Calculated properties

a MoS2 monolayer with an Cl adatom density of 8.6 nm⁻² (1.40 nm² slab cell) was studied in r²SCAN+rVV10 (remark: a rebuilt layer, which a real surface needn't reach; from a provisional projection; its electronic state is in doubt), where its average ICOHP of the intact Mo–S back bonds before surface modification (lifted surface Mo bonded to 4 added Cl) equals -3.46 eV and its ICOHP on the modified surface averaged over the intact backbonds to S neighbors of a raised surface Mo bearing 4 added Cl equals -3.90 eV.